First-principles data

Within TASK, an O vacancy with 2 N in place of 2 O beside it near the interface of amorphous HfO2 on monolayer WS2 (1.1 Å into the amorphous HfO2 from interface 1) (remark: one site in one model; a metastable level in HSE06; includes a wider rearrangement of the stack; the same calculation in HSE06 missed its lab check) is found to have an ε(+1/0) − E<sub>VBM</sub> (monolayer WS<sub>2</sub>) of 0.20 eV.